DFT results

We ran r²SCAN on W₂Ta [I4/mmm, no. 139] (remark: without LO-TO splitting) and found that its highest phonon wavenumber at q = 0 (without LO–TO splitting) is 213 cm^-1.